First-principles data

K2RuS2 [Immm] was studied in r²SCAN, where its crystallographic density D_x equals 3.25 g/cm^3 and its cohesive energy of the solid equals 3.61 eV per atom.
EuGaBS4 [Ama2] was studied in r²SCAN, where its formation energy equals -1.2 eV per atom.
Within r2SCAN+rVV10, KMo4O12 [Cmm2] is found to have an average volume per atom of 15 Å^3/atom.
Within r2SCAN+U, AgFe2F3 [C2] is found to have a crystallographic density D_x of 3.47 g/cm^3 and an energy relative to competing phases of 525 meV/atom.
Gd3ZnGa2Al3 [P-62m] was studied in r²SCAN, where its shear modulus G equals 56 GPa and its Young's modulus of elasticity equals 135 GPa.
LuSc2Ni4Sb3 [P3m1] was studied in PBE, where its total magnetic moment per atom equals 0.0 Bohr magnetons per atom.
Within r2SCAN+U, KNiO2 [C2/m] is found to have an average volume per atom of 17 Å^3/atom.
RaBaCoF6 [I4mm] was studied in r²SCAN, where its crystallographic density D_x equals 6.39 g/cm^3.
MnMoF6 [R-3] was studied in r²SCAN, where its total magnetic moment per atom equals 0.0 Bohr magnetons per atom.
Within r2SCAN+rVV10, LiFeCl4 [P-42c] is found to have a total magnetic moment per atom of 0.0 Bohr magnetons per atom.
Within r2SCAN+U, Cs3FeF5 [C2/m] is found to have an average volume per atom of 22 Å^3/atom.
Within r2SCAN+rVV10, CsY2CuSe4 [Cmcm] is found to have an average volume per atom of 27 Å^3/atom.